Formula	Symmetry	Method	Predicted lowest Ce³⁺ 4f → 5d excitation energy [eV]
H4 Li1 Y1	No. 50	r²SCAN+U ΔSCF, scaled to measurement	1.78
Sr3YScO6	R-3c	r²SCAN+U ΔSCF, scaled to measurement	2.05